HSE06 hybrid DFT predicts that Tl2SeF (space group P4/nmm, tetragonal) has a calculated band gap with spin-orbit coupling of 0.00 eV.
r2SCAN meta-GGA predicts that Ti4CuGaN2 (space group P-6m2, hexagonal) has a density of 5.79 g/cm³.
r2SCAN shifted to the HSE06 gap predicts that Na2ZnSi2S6 (space group Cc, monoclinic) has a refractive index at 589 nm (at 23° from a) of 2.13, a refractive index at 589 nm (along b) of 2.16 and a refractive index at 589 nm (at 34° from c) of 2.16.
r2SCAN meta-GGA predicts that Mn2Pt5Sn (space group Pbam, orthorhombic) has a sizes of spin moments (with spin-orbit coupling, Mn) of 4.16 μB.
r2SCAN meta-GGA predicts that Ce2PbH2 (space group I4/mmm, tetragonal) has a permittivity at 633 nm (ε1) of 6.6 and a permittivity at 633 nm (ε2) of 17.
r2SCAN+U predicts that K3V3O8 (space group P-3m1, trigonal) has a net moment of 0.0 μB/atom.
r2SCAN meta-GGA gives TiNb3Al2C2 (space group P3m1, trigonal) a mean Bader basin volume (Ti) of 10.1 Å³, a mean Bader basin volume (Nb) of 14.6 Å³, a mean Bader basin volume (Al) of 19.0 Å³ and a mean Bader basin volume (C) of 11.4 Å³.
r2SCAN meta-GGA gives LaAg3Zn2 (space group Cmcm, orthorhombic) a field gradient Vzz (La) of 5.42 ×10²¹ V/m², a field gradient's asymmetry (La) of 0.61, a quadrupole coupling size (La) of 27.0 MHz, a highest NQR line (La) of 5.57 MHz, a field gradient Vzz (Zn) of -1.54 ×10²¹ V/m² and a field gradient's asymmetry (Zn) of 0.10.